DFT results

- reaction Ni(CH2CHCH2)(Cp)* + O* → Ni(CH2CHCH)(Cp)* + OH* on Ni(111): optB88-vdW//rev-vdW-DF2 (remark: the same calculation in rev-vdW-DF2 missed its lab check) E_act vs. separately adsorbed reactants 1.09 eV
- the reaction N(CH3)2* + NH3* → HN(CH3)2* + NH2* on N-terminated ε-TaN(10-11): r2SCAN+rVV10//rev-vdW-DF2 (remark: the same calculation in rev-vdW-DF2 missed its lab check) E_act vs. separately adsorbed reactants 1.15 eV
- the reaction NH3* + F* → NH2* + HF* on Ru(0001) precovered with 5.9 N per nm², 1.02 nm² cell: r2SCAN+rVV10//rev-vdW-DF2 (remark: the same calculation in rev-vdW-DF2 missed its lab check on clean surfaces' barriers) E_act vs. separately adsorbed reactants 1.34 eV, Ea,rev (from separately adsorbed products) 0.59 eV, ΔETS relative to the clean surface (gas-phase reference for both) 0.40 eV
- I* + Si2H6* → HI* + SiH3SiH2* on Si-terminated TaSi2(10-12): r2SCAN+rVV10//rev-vdW-DF2 (remark: the same calculation in rev-vdW-DF2 missed its lab check; an adsorbate has partly split; the surface itself rearranges) E_act vs. separately adsorbed reactants 1.50 eV
- reaction Ir(MeCp)(chd)* + O* → Ir(cyclo[CH2CHCHCHCHCH])(MeCp)* + OH* on Ir(111) precovered with 7.4 O per nm², 1.61 nm² cell, chd: 1,3-cyclohexadiene: RPBE//rev-vdW-DF2 (remark: an adsorbed state may be short-lived; the barrier may be too high, as the path starts above the reactants' lowest state) E_act vs. separately adsorbed reactants 0.30 eV
- the reaction Rh(C2H4)2(acac)* + H* → Rh(C2H4)2* + Hacac* on Rh(111), Hacac: acetylacetone (enol), acac: acetylacetonate: RPBE//rev-vdW-DF2 (remark: only an estimate, as no saddle converged) E_act vs. separately adsorbed reactants 0.68 eV
- reaction of adsorbed acac with adsorbed O to give adsorbed CH3C(O)CHC(CH2)O and OH on Pt(111), acac: acetylacetonate: r2SCAN+rVV10//rev-vdW-DF2 (remark: the same calculation in rev-vdW-DF2 missed its lab check; the barrier may be too low, as DFT didn't follow the whole path) E_act vs. separately adsorbed reactants 0.97 eV
- reaction SiF* + H* → HF* + Si* on Si-terminated tetragonal MoSi2(112): r2SCAN+rVV10//rev-vdW-DF2 (remark: the same calculation in rev-vdW-DF2 missed its lab check; the surface itself rearranges) E_act vs. separately adsorbed reactants 2.33 eV
- cyclo[C(CHCH)CCCHCHCH]_ad + O_ad → cyclo[C(CHC)CCCHCHCH]_ad + OH_ad on the (321) surface of Mo: RPBE//rev-vdW-DF2 E_act vs. separately adsorbed reactants 1.10 eV
- the reaction NH3* + O* → NH2* + OH* on Al/Co-terminated CoAl(110): optB88-vdW//rev-vdW-DF2 (remark: the same calculation in rev-vdW-DF2 missed its lab check; a lower minimum lies just before the saddle) E_act vs. separately adsorbed reactants 0.94 eV
- the reaction Al(CH3CH(CH2)CH3)2* + Ta(CH3)3Cl2* → Al(CH3CH(CH2)CH3)2Cl* + Ta(CH3)3Cl* on Al-terminated Al3Ta(110): rev-vdW-DF2 (remark: this method missed its lab check; an adsorbed state has a lower form, perhaps behind a barrier; a lower minimum lies just before the saddle; further bonds break past the saddle; the top lies below the separated reactants or products) E_act vs. separately adsorbed reactants -0.70 eV
- reaction Ni(iPr-amd)* + H* → Ni* + HiPr-amd* on Ni-terminated δ-Ni2Si(100) (axes b < a < c), HiPr-amd: N,N'-diisopropylacetamidine, iPr-amd: N,N'-diisopropylacetamidinate: optB88-vdW//rev-vdW-DF2 (remark: the same calculation in rev-vdW-DF2 missed its lab check; the saddle is only one stage's, and another may be higher; DFT didn't follow the whole path) E_act vs. separately adsorbed reactants 1.09 eV
- reaction Hf(NH2)Cl4* + H* → Hf(NH2)Cl3* + HCl* on the Hf/N-terminated HfN(100) surface: rev-vdW-DF2 (remark: this method missed its lab check; the program warned about an electronic state; close to its periodic image, so may depend on the cell's size; freeing the products takes more than this barrier; only an estimate, as no saddle converged; a reactant or product has no intact minimum) E_act vs. separately adsorbed reactants 2.04 eV
- reaction W((CH3)3CN)* + O* → W(CH3C(CH2)(CH3)N)* + OH* on W(110): optB88-vdW//rev-vdW-DF2 (remark: the same calculation in rev-vdW-DF2 missed its lab check; a bond is so stretched that an adsorbate may be little more than its pieces; a ligand is bound by another atom than usual; the barrier may be far too high, as the path may not begin at the reactant's lowest pose) E_act vs. separately adsorbed reactants 2.18 eV
- the reaction TiCl2* + H* → TiCl* + HCl* on Si-terminated C54-TiSi2(111): RPBE//rev-vdW-DF2 E_act vs. separately adsorbed reactants 1.31 eV
- surface step Al(C2H5)3* + ScCl3* → Al(C2H5)3Cl* + ScCl2* on the Al/Sc-terminated (111) face of Al3Sc: r2SCAN+rVV10//rev-vdW-DF2 (remark: the same calculation in rev-vdW-DF2 missed its lab check; the saddle is only one stage's, and another may be higher; DFT didn't follow the whole path) E_act vs. separately adsorbed reactants 1.42 eV
- HI* + O* → OH* + I* on the Si-terminated PtSi(011) surface (b < a < c): r2SCAN+rVV10//rev-vdW-DF2 (remark: the same calculation in rev-vdW-DF2 missed its lab check; the surface itself rearranges; the top lies below the separated reactants or products) E_act vs. separately adsorbed reactants -0.02 eV
- the reaction IrCp(CO)2* + H* → Ir(CO)2* + CpH* on Si-terminated IrSi(011) (axes b < a < c): rev-vdW-DF2 (remark: this method missed its lab check; the saddle is only one stage's, and another may be higher; DFT didn't follow the whole path; an earlier saddle may be higher) E_act vs. separately adsorbed reactants 1.23 eV
- conversion of Mo(NH2)(OH)* and H* to Mo(NH2)* and H2O* on the mixed Mo–N termination of β-Mo2N(001): optB88-vdW//rev-vdW-DF2 (remark: the same calculation in rev-vdW-DF2 missed its lab check; the program warned about an electronic state; a much lower path may exist) E_act vs. separately adsorbed reactants 2.42 eV
- surface reaction AlH(CH3)2* + TiF4* → AlH(CH3)2F* + TiF3* on the Al-terminated γ-TiAl(110) surface: r2SCAN+rVV10//rev-vdW-DF2 (remark: the same calculation in rev-vdW-DF2 missed its lab check; the slab's lower magnetic state isn't used) E_act vs. separately adsorbed reactants 0.92 eV
- reaction Cu(hfac)2* + H* → Cu(hfac)* + Hhfac* on Al-terminated θ-CuAl2(001), Hhfac: hexafluoroacetylacetone (enol), hfac: hexafluoroacetylacetonate: r2SCAN+rVV10//rev-vdW-DF2 (remark: the same calculation in rev-vdW-DF2 missed its lab check) E_act vs. separately adsorbed reactants 1.15 eV
- reaction CH3N(CH3)CH2C(CH2)O* + O* → CH3N(CH3)CHC(CH2)O* + OH* on the Cu(111) surface: RPBE//rev-vdW-DF2 E_act vs. separately adsorbed reactants 0.61 eV
- surface step Al(CH3)2Cl* + RhCl(PF3)2* → Al(CH3)2Cl2* + Rh(PF3)2* on the Al/Rh-terminated (110) face of RhAl: optB88-vdW//rev-vdW-DF2 (remark: the same calculation in rev-vdW-DF2 missed its lab check; only an estimate, as no saddle converged; further bonds break past the saddle) E_act vs. separately adsorbed reactants 1.30 eV